DFT results

Task: estimate the r²SCAN+rVV10 result for the reaction Ca-O + NH3 → Ca-NH2 + H-O of one molecule with one Ca-O bond in non-crystalline CaMgSi2O6 (at one 2.36 Å bond picked as typical, with the attacked Ca bonded to 6 O, and the leaving O to 1 Si, 1 Mg and 1 Ca at angles of 104° and 129° to the bond, in the product) (remark: a learned potential made the glass; other bonds change too; the attacked bond doesn't fully break).
Answer: Ca···O separation of the attacked centre and the leaving atom 2.66 Å, Ca(attacked)–N(molecule) distance 2.46 Å, distance d(N–H) between the molecule's N and the H being transferred 3.07 Å and separation between the departing oxygen and the hydrogen being transferred 1.00 Å